First-principles data

Calculations on PdPtSn₂S₈ (space group P1̄, #2) with r2SCAN+D3(BJ) yield a volume of 20.7 Å³ per atom.

Calculations on HfZrIr₂W₂ (space group Imm2, #44) with optB88-vdW yield a density of states within about 0.4 eV of the Fermi level of 0.892 states/eV per atom.

Calculations on Au₃Ag₁₂In (space group P4/mmm, #123) with r²SCAN yield a lattice constant a of 4.144 Å and a lattice constant c of 16.37 Å.

With MACE-MPA-0 (machine-learned potential), we obtain for NiSnSb (space group Pmn2₁, #31) (remark: doubtful: it relaxed to a cell whose proportions differ from the given one's by over 8%) an energy of formation of -0.18 eV per atom.

Calculations on As substituting for Se (site 2 of 5) in Cd5ZnSe5Te (space group P1) (1 in 10) with HSE yield a calculated widest gap near the Fermi level of 1.156 eV and a calculated gap between filled and empty levels of 0.000 eV.

With GGA-PBEsol, we obtain for Te substituting for O (2-fold site) in In2Ge2O7 (space group Fd-3m) (1 in 28) (remark: doubtful: the cell isn't fully relaxed) a substitution energy of 7.30 eV.

With r²SCAN, we obtain for Ag substituting for Cu in 2H-YCuO2 (space group P63/mmc) (1 in 8) a substitution energy of 0.56 eV.

Calculations on Ag₄AlGa₃S₈ (space group C2, #5) with r²SCAN yield a volume of 21.4 Å³ per atom.

Calculations on the (110) surface of HC2N3 (space group Cmc21) (7.7 Å film) with HSE12s yield a calculated smallest direct gap of 4.947 eV.

With EAM (force field), we obtain for the (101̄0) facet of Mo₃Co₃Al₂ (space group R32, #155) (6.0 Å thick) a surface energy of 1.67 J/m².

With r2SCAN+rVV10, we obtain for Zr₂TaS₅Te (space group Cm, #8) a volume of 23.4 Å³ per atom.

With BLYP, we obtain for Sn on the In site (SnIn) (site 2 of 3) in PtIn₅ (space group Fmmm, #69) (1 of 20 replaced) (remark: doubtful: it includes the strain energy of another functional's geometry) a substitution energy of 0.35 eV.

Calculations on a neutral Ti vacancy (VTi) in Zn₂TiO₄ (space group Fd3̄m, #227) (calculated in a cell of 28 atoms) with PBEsol+SOC yield a net spin moment of the cell of 3.998 μB, a largest spin moment on one atom of 0.588 μB and a largest orbital moment on one atom, in size of 0.014 μB.

Calculations on Rb2SrZn2Se4 (space group C2/m) with HSE yield a calculated band gap of 2.62 eV.

With GGA-PBEsol, we obtain for Ag on the Pd site (AgPd) (7-fold site) in Sr₃PtPd₈ (space group C2/m, #12) (1 of 24 replaced) a substitution energy of 0.30 eV.

Calculations on As on the Bi site (AsBi) in Mg₂InBi (space group P4/mmm, #123) (1 of 8 replaced) with HSE yield a density of states within about 0.4 eV of the Fermi level of 0.332 states/eV per atom.